First-principles data

Compound, Space group, System, Functional, Remark, Substitution energy E_sub [eV]
2H-MoSSe, "P63mc, No. 186", "S-site I, under +1.5% of biaxial strain in the (0001) plane, 1 in 8", optB88-vdW, doubtful: it includes the strain energy of another functional's geometry, 1.90
GeSiO4, "C2221, No. 20", "O-site P (site 1 of 2), 1 in 16", MACE-MPA-0 (machine-learned potential), -, 5.32